## tetragonal YC2 (I4/mmm), +2% uniaxial strain along [110]
PET-OMat-S (machine-learned potential) results
strain energy: 2.916 meV/atom
uniaxial stress σ (positive in tension): 3.264 GPa

## In₅Al₃P₄Sb₄ (No. 160), -0.8% biaxial strain in the (0001) plane
DFT-PBEsol results
strain energy: 1.306 meV/atom
mean in-plane stress σ∥ (positive = tensile): -0.951 GPa

## Cs₂Hg₂Br₂I₃Cl (No. 6), +0.8% uniaxial strain along [001]
DFT-r2SCAN results
strain energy: 0.011 meV/atom
uniaxial stress σ (positive in tension): 0.045 GPa

## MgCdZn₄O₆ (No. 143), -1.5% biaxial strain in the (0001) plane
DFT-r2SCAN results
strain energy: 3.662 meV/atom
mean in-plane stress σ∥ (positive = tensile): -3.134 GPa

## Mo₂SSe₂Te (No. 156), +3% biaxial strain in the (0001) plane, other dimensions held
rev-vdW-DF2 results
strain energy: 22.89 meV/atom
mean in-plane stress σ∥ (positive = tensile): 5.639 GPa

## NiFe₃O₆ (No. 65), -4.5% uniaxial strain along [001]
PET-OMat-S (machine-learned potential) results
strain energy: 15.66 meV/atom
uniaxial stress σ (positive in tension): -10.56 GPa

## Ti₃Pt₂NiSi₃ (No. 156), +2% uniaxial strain along [11-20]
DFT-r2SCAN results
strain energy: 4.151 meV/atom
uniaxial stress σ (positive in tension): 4.331 GPa

## Th₄N₂Bi₂SO (No. 21), +1.5% biaxial strain in the (100) plane
DFT-PBEsol results
strain energy: 4.980 meV/atom
mean in-plane stress σ∥ (positive = tensile): 2.388 GPa

## LiLa2NbO6 (P21/c), -2.4% biaxial strain in the (001) plane
DFT-PBEsol results
strain energy: 7.989 meV/atom
mean in-plane stress σ∥ (positive = tensile): -4.241 GPa

## TiSiC₂ (No. 186), +3.6% shear strain between [0001] and [11-20]
DFT-PBEsol results
strain energy: 2.485 meV/atom
shear stress σs: 1.896 GPa

## Ag3NO3Se (R3c), +0.5% uniaxial strain along [1-100]
DFT-r2SCAN results
strain energy: 0.020 meV/atom
uniaxial stress σ (positive in tension): 0.134 GPa

## zinc monosulfide (ZnS) (No. 186), +2.4% uniaxial strain along [11-20], other dimensions held
Stillinger-Weber (force field) results
strain energy: 3.593 meV/atom
uniaxial stress σ (positive in tension): 2.457 GPa

## In3Ga4SbAs6 (R3m), +2% biaxial strain in the (0001) plane
DFT-r2SCAN results
strain energy: 8.122 meV/atom
mean in-plane stress σ∥ (positive = tensile): 2.473 GPa

## ZrNbW4Cr2N4 (I4mm), +2.4% uniaxial strain along [001]
DFT-r2SCAN results
remark: doubtful
strain energy: 8.283 meV/atom

## RbGeBi (No. 186), +3.6% shear strain between [1-100] and [0001]
PET-OMAD-S (machine-learned potential) results
strain energy: 1.512 meV/atom
shear stress σs: 0.354 GPa

## RuTi₂O₆ (No. 149), +0.75% biaxial strain in the (0001) plane
PET-OMat-S (machine-learned potential) results
strain energy: 1.142 meV/atom
mean in-plane stress σ∥ (positive = tensile): 2.305 GPa